rutile-type CoF2: theory against experiment

Cohesive energy: calculated: r2SCAN 4.41 eV/atom; RPA, on the r²SCAN+U structure 4.1 eV/atom; r²SCAN+rVV10 4.51 eV/atom | expt.: 4.37 eV per atom (heats of formation)
Density: calculated: PBEsol 4.72 g/cm³; r2SCAN 4.647 g/cm³; r²SCAN+rVV10 4.7 g/cm³; r²SCAN+U 4.59 g/cm³; HSE06 4.54 g/cm³; PBE 4.485 g/cm³ | expt.: 4.46 g/cm³ (298 K); 4.43 g/cm³
Transverse speed of sound: calculated: PBE 2.708 km/s; PET-OMat-S (machine-learned potential) 2.861 km/s; SevenNet-l3i5 (machine-learned potential) 2.408 km/s; PBEsol 2.163 km/s; r2SCAN 2.796 km/s; r²SCAN+U 2.61 km/s | expt.: 2.922 km/s (rutile, 298 K, isotropic Hill average from single-crystal elastic constants, resonance)